Calculated properties

A Ti atom (in C3H11HfO6Ti; bonded to 4 O) of the adsorbed product of the step Hf-O-H* + Ti(OMe)4 → Hf-O-Ti(OMe)3* + MeOH (earlier: HfCl4 binds at O-H and loses Cl as HCl, then H2O replaces the grafted group's Cl with OH, releasing HCl (three times)) on SiO2(101) (α-cristobalite, single SiOH: 4.9 nm⁻²) (coverage 0.61 per nm²) was studied in PBEsol ΔSCF on r²SCAN+rVV10 geometries (remark: its lab check passed, but had no case like this; its calibration, in a metal, may not carry over; the product may have lower forms; less sure for a transition metal in a compound), where its Ti 2p3/2 XPS binding energy referred to the vacuum level of the surface before adsorption and calibrated to a single measured peak equals 462.99 eV.
Gd/Nb co-substituted Pca2₁ HfO2 (Gd on 12.5% of cation sites, Nb on 12.5% of cation sites) (stress-free, one quasi-random Hf24Gd4Nb4O64 cell, lowest unconstrained path found for polarization reversal in 32 formula units) was studied in r²SCAN+rVV10 (remark: 4f levels left out), where its transition-state volume per cation equals 34.10 Å3 and its calculated band gap (at the transition state) equals 3.54 eV.
the reaction dmap* → CH3N(CH3)CH2C(CH3)O* + H* on Al-terminated θ-CuAl2(001) (dmap: 1-dimethylamino-2-propoxide) was studied in harmonic transition-state theory on rev-vdW-DF2 (remark: this method missed its lab check on barriers; the saddle has no imaginary mode on a rigid slab), where its decadic logarithm of the forward rate coefficient in s⁻¹ at 200 °C equals -4.1, its decadic logarithm of the forward rate coefficient in s⁻¹ at 300 °C equals -1.1, its decadic logarithm of the forward rate coefficient in s⁻¹ at 400 °C equals 1.0 and its log10 of the reverse reaction rate per site in s⁻¹ at unit coverages and 300 °C equals 0.7.
The initial uptake of tricarbonyl(2,3-dimethylbutadiene)ruthenium after the inhibitor acetic acid (100 Pa; a full layer wherever it stays) on bare Cu(111) versus methylated amorphous SiO2 (a model of SiOCH), with 2.8 Si-CH3 and 1.4 OH per nm² (precursor at 10 Pa) was studied in transition-state theory on optB88-vdW//r²SCAN+rVV10 (no better than guessing on published processes) (remark: r2SCAN+rVV10 missed its lab check on sticking probabilities; first steps on ideal surfaces, not a film's selectivity; one patch of a glass that a learned potential made; the slab may have a lower form; this approach missed its lab check on selectivity; uptake on Cu(111) is rough; uptake on SiOCH may be too high), where its log10 of the ratio of the uptake rate on Cu(111) to that on SiOCH at 150 °C equals -8.1, its log10 of the ratio of the uptake rate on Cu(111) to that on SiOCH at 250 °C equals -6.9 and its log10 of the ratio of the uptake rate on Cu(111) to that on SiOCH at 350 °C equals -6.1.
Within HSE06 ΔSCF on r²SCAN geometries, an O atom (neighbours Ga at 1.80 Å (which has 4 O), In at 2.05 Å (6 O), In at 2.26 Å (5 O)) in amorphous oxide with a metal composition of In:Ga:Zn = 1:2:1 (defect-free, quenched sample 4) (remark: not checked against measurements; a learned potential made the glass) is found to have an O 1s chemical shift in binding energy, referenced to the average of all O sites in the defect-free film of -0.43 eV.
Within r²SCAN, 4.5×10²⁰ cm⁻³ Al-doped SiC (polytype 3C, F-43m, Si-site dopant fraction 0.926%) (periodic array of neutral dopants, at the undoped r2SCAN lattice, no spin-orbit coupling) (remark: the same calculation in HSE06 missed its lab check) is found to have a calculated doped-minus-undoped band gap difference using the host-like band edges of -0.022 eV.
An O atom (neighbours In at 2.07 Å (which has 4 O), In at 2.15 Å (6 O), In at 2.20 Å (6 O); 2.83 Å from the defect) at an O vacancy (charge 0; the missing O was bonded to 2 In and 1 Ga; nearest metals Ga at 1.6 Å, In at 2.0 Å, In at 2.2 Å, Ga at 3.0 Å and In at 3.5 Å) in amorphous In-Ga-O with In:Ga = 3:1 (1 eV broadening, energy scale calibrated to ZnO's measured peak) was studied in LAK with a full core hole on r²SCAN geometries (remark: not checked against measurements; a learned potential made the glass), where its O K-edge absorption cross section at the 1st of 3 peaks equals 1.10 Mb, its maximum cross-section σ_max of O K-edge absorption peak 2 of 3 equals 0.45 Mb and its σ_peak (O K-edge XAS, peak 3 of 3) equals 0.46 Mb.
Within r²SCAN+rVV10, a top Zn atom (originally bonded to 3 O) carrying 1 CH3COO (the surface has 1 H on its O atoms) on clean (10-10) facet of wurtzite-structure ZnO (1.34 nm² cell) is found to have a Bader net atomic charge (NAC) of Zn of 1.33 e, a total ligand charge from Bader analysis of -0.70 e, a distance the Zn atom is displaced outwards of 0.40 angstrom, a shortest zinc–surface bond length of 1.90 angstrom and a remaining back-bond count of the Zn atom to the surface of 3.
the reaction TaCp(CO)4(g) + 3 Al(C2H5)3(g) → Al3Ta(s) + CpH(g) + 9 C2H4(g) + 4 CO(g) + 4 H2(g) was studied in optB88-vdW//rev-vdW-DF2 (remark: this method missed its lab check, putting depositions too far uphill), where its electronic contribution to the reaction energy equals 10.96 eV, its ΔG at 200 °C with each gas at 1 bar equals 0.75 eV, its ΔG at 300 °C with each gas at 1 bar equals -1.08 eV and its ΔG at 400 °C with each gas at 1 bar equals -2.89 eV.
Within r²SCAN + Boltzmann transport with a constant mean free path, NaLi5Sn4 [R3m] (r2SCAN structure) (remark: this method missed its lab check) is found to have an apparent carrier density 1/(e·abs(⟨RH⟩)) at 295 K of 0.620 ×10²² cm⁻³ and a μH/λ at 295 K (mean free path λ in nm) of 2.78 cm²/(V s).
Within RPBE//rev-vdW-DF2, the elementary step *BOC(CH3)(CHC(CH3)(O)) → *acac + *B over Ni(111) (acac: acetylacetonate) is found to have a barrier height from the adsorbed reactant to the transition state of 1.78 eV.
Ge incorporated on the Si sublattice (Ge_{Si}) in N2OSi2 [Cmc21, #36] (charge 0) was studied in r²SCAN (remark: such values missed their lab check), where its defect-induced change in the 1s binding energy of one oxygen atom 1.8 Å from the center of the defect (initial-state model, relative to the perfect crystal) equals -0.02 eV, its initial-state chemical shift of the N 1s binding energy with respect to the defect-free host, averaged over 3 atoms located 1.8 Å from the center of the defect equals 0.22 eV, its initial-state chemical shift of the Si 2p binding energy with respect to the defect-free host, averaged over 4 atoms located 3.0 Å from the center of the defect equals -0.02 eV, its initial-state chemical shift of the Si 2p binding energy with respect to the defect-free host, averaged over 2 atoms located 3.1 Å from the center of the defect equals -0.01 eV, its defect-induced change in the 2p binding energy of one silicon atom 3.2 Å from the center of the defect (initial-state model, relative to the perfect crystal) equals -0.13 eV and its initial-state chemical shift of the N 1s binding energy with respect to the defect-free host, averaged over 2 atoms located 3.2 Å from the center of the defect equals 0.06 eV.
Within r²SCAN+rVV10 on rev-vdW-DF2 geometries, an ordered monolayer of the alcohol C4H10O (R-OH → RO* + H*, R = butyl, H* on a surface anion) on Al2O3(0001) (α phase, clean surface) (3.41 molecules per nm², 2 per cell) (remark: not checked against measurements; protons moved, so the layer isn't quite the equation's product; a surface atom has sunk, which raises the work function, and another form may be as low) is found to have a monolayer formation energy per molecule from the uncoated substrate and the vapor (negative values favorable) of -2.23 eV.
Within r²SCAN+rVV10, an N atom (in C6H18N3Zr; bonded to 2 C and Zr, and to Hf of the surface; one of 2 alike) of the adsorbed product of the step O-H* + Zr(NMe2)4 → O-Zr(NMe2)3* + HNMe2 on surface-hydroxylated m-HfO2(-111) (2.3 OH_t and 2.3 OH_br per nm²) (coverage 0.76 per nm²) (remark: the product may have lower forms) is found to have a d_N-C of 1.47 angstrom, a d_N-Zr of 2.20 angstrom, a N–Hf(surf) bond length of 2.35 angstrom and a height above the topmost non-hydrogen atom of the adsorbate-free surface of 0.6 angstrom.
the aqueous cleavage of the Si-O bond of Si(OH)-O at a corner of the cage Si4O6, whose other corners bear H (a cluster model of SiO2) by HF with H3O⁺ (3 further explicit waters, etchant at 1 mol/L, its parts already together, associative path) was studied in ωB97M-V/SMD//B3LYP-D4 (remark: this method missed its lab check), where its ΔG(separated reactants → reactant complex) at 25 °C equals 35.6 kJ mol⁻¹, its free energy of TS1 (Si–F formation with H transfer) relative to the isolated reactants at 25 °C equals 48.6 kJ mol⁻¹, its free energy ΔG of the reaction intermediate referenced to infinitely separated reactants (adduct, 25 °C) equals 38.9 kJ mol⁻¹, its ΔG‡ of the second TS (Si–O scission with H transfer, 25 °C) measured from the separated reactants equals 42.1 kJ mol⁻¹ and its ΔGPC relative to isolated reactants (T = 25 °C) equals -58.3 kJ mol⁻¹.
the gas-phase reaction Al(EtCp) → Al + EtCp was studied in rev-vdW-DF2//PBE0-D3(BJ) (remark: not checked against measurements), where its ΔHr(T = 298 K) equals 369.4 kJ mol⁻¹.
Within harmonic transition-state theory on optB88-vdW//rev-vdW-DF2, the reaction Sc(Me-amd)* → Sc* + Me-amd* on Sc/Si-terminated ScSi(010) (axes c < a < b) (Me-amd: N,N'-dimethylacetamidinate) (remark: the same calculation in rev-vdW-DF2 missed its lab check on barriers; the program warned about an electronic state) is found to have a decadic logarithm of the forward rate coefficient in s⁻¹ at 200 °C of -1.8, a decadic logarithm of the forward rate coefficient in s⁻¹ at 300 °C of 0.8, a decadic logarithm of the forward rate coefficient in s⁻¹ at 400 °C of 2.6 and a log10 of the reverse reaction rate per site in s⁻¹ at unit coverages and 300 °C of 8.6.
Within r²SCAN, GaN [P63mc, #186] (wurtzite structure, under a constant hydrostatic tension of 2 GPa, in tension along [0001], other stresses relaxed, stress and strain counted from the hydrostatic state) is found to have a H(ε = 13.2%) − H(ε = 0) in tension of 184.0 meV per atom, a H(ε = 13.8%) − H(ε = 0) in tension of 196.6 meV per atom, a H(ε = 14.4%) − H(ε = 0) in tension of 210.3 meV per atom and a H(ε = 15%) − H(ε = 0) in tension of 223.9 meV per atom.
Within r²SCAN, an O atom (bonded to 3 Ga; 3.70 Å from the defect) at an O vacancy (charge +2; the missing O was bonded to 3 Ga; nearest metals Ga at 2.0 Å, Ga at 2.1 Å, Ga at 2.7 Å, Ga at 3.0 Å and Ga at 3.0 Å) in non-crystalline Ga2O3 (remark: not checked against measurements; a learned potential made the glass; without the cell's charged background, about 0.2 eV higher per unit of positive charge; with the core hole its sign may differ) is found to have an initial-state ΔBE(O 1s) vs. the O mean in the defect-free film of 0.39 eV and an O 1s binding energy shift in the initial-state approximation, relative to the same atom without the defect of 0.16 eV.
W(C2H4)* → W* + C2H4* on the W(110) surface was studied in rev-vdW-DF2, where its W-C bond length in the transition state (breaking bond) equals 3.23 angstrom, its magnitude of the imaginary frequency at the transition state in the rigid-slab approximation equals 132 1/cm, its transition-state net Bader charge of the adsorbate equals -0.84 e and its ZPE correction to the forward barrier equals 0.00 eV.
Within r²SCAN + Boltzmann transport with electron-phonon scattering, AlCuPt2 [P4/mmm, #123] (remark: this method missed its lab check) is found to have a ρa(295 K), phonon-limited of 12.2 μΩ cm, a phonon-limited electrical resistivity along c at 295 K of 9.05 μΩ cm, an electron-phonon resistivity ρe-ph at 295 K (inverse of the orientationally averaged conductivity) of 10.9 μΩ cm and an electron mean free path λ at 295 K, from the ρλ product and the phonon-limited resistivity of 18.7 nm.
Within r²SCAN molecular dynamics, one impact of a neutral 25 eV Ar atom on (100)-oriented Si slab with a 2×1 reconstruction and every dimer atom singly terminated by Br (incident along the normal, on a line that passes 0.53 Å from Si 2.5 Å below the top and 1.39 Å from Si 3.8 Å below the top, slab at 0 K, depths below the host's highest atom, negative above it) (remark: one trajectory, not a mean) is found to have a projectile kinetic energy at 464.7 fs of 1.64 eV.
Within r²SCAN+rVV10, Ti single atom on defective free-standing 1H-MoSe2 monolayer with a four-atom vacancy (1 Mo + 3 neighbouring Se) cut from the upper side (remark: not checked against measurements; assumes that the spin changes freely; leaving the opening costs more) is found to have a penetration barrier from above, relative to the landing site of 0.92 eV and an energy barrier for penetration through the sheet from below, measured from the landing site of 0.92 eV.
Within HSE, Al on Zr's site in a stack of monoclinic ZrO2(010) between TiN(001) electrodes (2.4 Å from the electrode's outer plane at interface 1, at a site bonded to 1 N + 6 O, 9.2×10¹³ per cm²) (remark: one site in one model) is found to have a number of electrons transferred from the defect to the electrode (Bader) of -0.32 and a Bader effective charge of the Al atom (negative = electrons gained) of 2.59 e.
gaseous AsOBr2⁻ (singlet, anion of: dibromooxoarsenic) was studied in ωB97X-D3(BJ), where its zero point energy (ZPE) equals 0.120 eV.
Within one-shot HSE06 on r²SCAN+rVV10 orbitals and geometries, a free-standing (010) slab of monoclinic (P21/c) Hf0.5Zr0.5O2 with 6 cation layers (Hf and Zr in alternate planes, with 1 HCl taken up on each face per 27 Å² cell) (remark: this method missed its lab check; sensitive to the arrangement of H; the k-mesh can miss a band edge) is found to have an ionisation energy I from bulk Ev at the face with higher E_vac of 9.10 eV and a bulk-referenced IP of the surface with the lower vacuum energy of 9.06 eV.
Within RPBE//rev-vdW-DF2, atomic iridium adsorbed as a layer on Al/Ir-terminated IrAl(110) (1.02 nm² cell) (remark: not checked against measurements) is found to have an integral formation energy per adsorbate at 1.0 nm⁻², Ir(s) reference of 1.53 eV and an integral formation energy per adsorbate at 15.6 nm⁻², Ir(s) reference of 0.28 eV.
Ag incorporated on the Si sublattice (Ag_{Si}) in β-CSi (neutral, 3 unpaired electrons, 1e20 defects/cm³) was studied in r²SCAN + T-matrix and Boltzmann transport (remark: this method missed its lab check; leaves out scattering by the defect's spin or reorientation), where its average phonon-defect scattering rate at 2 THz due to the mass difference only equals 0.67 ns⁻¹, its average phonon-defect scattering rate at 3 THz due to the mass difference only equals 5.0 ns⁻¹, its average phonon-defect scattering rate at 4 THz due to the mass difference only equals 32 ns⁻¹, its average phonon-defect scattering rate at 6 THz due to the mass difference only equals 350 ns⁻¹, its average phonon-defect scattering rate at 8 THz due to the mass difference only equals 88 ns⁻¹ and its average phonon-defect scattering rate at 12 THz due to the mass difference only equals 58 ns⁻¹.
Mo adatom on free-standing single-layer 1H-MoS2 containing three empty S columns about one ring was studied in RPBE on r²SCAN+rVV10 geometries (remark: the same calculation in r2SCAN+rVV10 missed its lab check), where its adsorption energy at the most stable site, relative to the isolated atom (positive = bound) equals 5.10 eV, its energy of the transition state for crossing the sheet, with the free atom as zero equals -3.03 eV, its energy relative to an adatom on the pristine sheet at its deepest site equals -4.28 eV and its energy difference between the penetration transition state and an adatom on the pristine sheet, positive if the transition state is higher equals -2.21 eV.
halite-type ZnO with calcium replacing 50% of the host cations (stress-free, one quasi-random Zn24Ca24O48 cell) was studied in r²SCAN+rVV10, where its volume/cation equals 23.45 Å3.
a single Ag-for-Ti substitution 1.3 Å under the Al-terminated (110) face of γ-phase TiAl (indices of the four-atom cell) was studied in rev-vdW-DF2, where its vertical position of Ag above the clean surface's outermost atoms equals -0.90 angstrom, its Ag displacement from the ideal lattice site equals 0.41 angstrom, its distance between Ag and the closest Al atom equals 2.68 angstrom, its distance between Ag and the closest Ti atom equals 2.86 angstrom, its net Bader charge of Ag equals -1.30 e and its largest host-lattice atomic displacement u_max equals 0.10 angstrom.
Within LC-ωPBE + transition-state theory with a kT/h prefactor, a Si dangling bond (backed by three Si, a model of the Pb1 centre) near the interface of SiO2/Si(001) (model 2) (1.1 Å into the Si from interface 2, total charge 0, reaction: Si• + H2 → Si-H + H) (remark: one path at one site in one model; the released atom ends up bonded, not free; the same calculation in HSE06 missed its lab check) is found to have a lg(kf/s⁻¹), ZPE-corrected, at 125 °C of -2.4, a lg(kf/s⁻¹), ZPE-corrected, at 400 °C of 4.1, a decadic logarithm of the ZPVE-corrected rate constant of the reverse reaction in s⁻¹ at 125 °C of 3.1 and a decadic logarithm of the ZPVE-corrected rate constant of the reverse reaction in s⁻¹ at 400 °C of 7.4.